We ran DFT (r2SCAN) on Ni in hcp Ru at the symmetric tilt grain boundary with boundary plane (112̄4) and rotation axis [11̄00] (one solute atom per 0.65 nm²) (remark: not checked against measurements; the host has moments that may be an artifact) and found that its free surface segregation energy E_seg (bulk Ru substitutional reference, most stable site on either fracture surface, exothermic negative) is -0.90 eV.